[HISS] interstitial H near the a-Al2O3/a-SiO2 interface, 2.5 Å into the amorphous Al2O3 from interface 2, bonded to 1 O at charge +1, bonded to 2 Al at charge -1 (remark: one site in one model; its depth differs with its charge; the same calculation in HSE06 missed its lab check): (+1/-1) charge transition level above the a-Al2O3 VBM = 4.32 eV